RbK2NaI4 in P2/m | DFT (r2SCAN) | lowest zone-center optical phonon frequency (negative if imaginary): 30.13 cm⁻¹ | ⟨ε_∞⟩: 2.795 | direction-averaged n(0): 1.672
bulk Janus 3R-MoSSe, +1.5% biaxial strain parallel to (0001) | PET-OMat-S+D3(BJ) (machine-learned potential) | total energy per atom referenced to zero strain: 5.700 meV per atom | average in-plane stress (σ_xx + σ_yy)/2 (tensile > 0): 3.328 GPa
SnPb4SeTe4 in C2/m, uniaxially strained by +2% along [001], zero transverse strain | DFT (PBEsol) | theoretical smallest valence-to-conduction band gap at the same k-point: 0.389 eV
rocksalt RaSe in Fm-3m | optB88-vdW | atomic volume: 39.6 Å^3/atom
B2 NiMn, +1.5% [111] uniaxial strain | DFT (PBEsol) (remark: without LO-TO splitting) | maximum zone-center phonon frequency (no LO-TO splitting): 260 cm⁻¹
B3AlPSb3 in R3m | rev-vdW-DF2 (remark: doubtful: it includes the strain energy of another functional's geometry) | formation energy from the elements: 0.37 eV per atom
RbK2InCl4 in P2/m | DFT (LDA) (remark: without LO-TO splitting) | maximum zone-center phonon frequency (no LO-TO splitting): 169 cm⁻¹
C4N6 in Cmce, at a pressure of 6 GPa | HSE06+D3(BJ) (remark: without LO-TO splitting) | maximum zone-center phonon frequency (no LO-TO splitting): 2437 cm⁻¹
K2Tl3InI6 in C2 | DFT (PBEsol) | theoretical smallest valence-to-conduction band gap at the same k-point: 2.235 eV
NaInSnF6 in P312, -0.5% biaxial strain in the (0001) plane | mTASK | theoretical smallest valence-to-conduction band gap at the same k-point: 5.821 eV
Mg2SrS3 in P-3m1 | MS0 | theoretical smallest valence-to-conduction band gap at the same k-point: 3.820 eV
Ge2Sn4SiC in Amm2, uniaxially strained by +1.6% along [100], zero transverse strain | DFT (PBEsol) | theoretical band gap: 0.00 eV
L12 CrPt3, +1.5% (001) biaxial strain, out-of-plane dimension fixed | PET-OMat-S (machine-learned potential) | lowest zone-center optical phonon frequency (negative if imaginary): 103.3 cm⁻¹
Al2B4N5P in R3 | DFT (LDA) | formation energy from the elements: -1.06 eV per atom
ordered AlP0.4As0.4Sb0.2 in R3m, at a pressure of 1.5 GPa | MACE-MPA-0 (machine-learned potential) (remark: without LO-TO splitting) | maximum zone-center phonon frequency (no LO-TO splitting): 448 cm⁻¹
Ba2LuAsO6 in Fm-3m | vdW-DF2 | atomic volume: 14.7 Å^3/atom